Computed values

Cs2RuO2Cl4 (I4/mmm) by r2SCAN meta-GGA (remark: doubtful: two programs disagree under PBEsol) => lowest optical-branch frequency at the BZ center (negative for an imaginary mode) -116.8 1/cm
BaSr3Cd2Sb4 (Cm) by SevenNet-0 (machine-learned potential) (remark: doubtful: it relaxed to a cell whose proportions differ from the given one's by over 8%) => volume per atom 36.4 Å³/atom
Pb₃Ge₂Sn (P3m1) by r2SCAN+SOC (remark: doubtful: it relaxed to a cell whose proportions differ from the given one's by over 8%) => density of electronic states g(E) within roughly 0.4 eV on either side of the Fermi level 0.215 states/eV per atom
TaPbP (P4/nmm) by DFT (PBEsol) => volume per atom 19.8 Å³/atom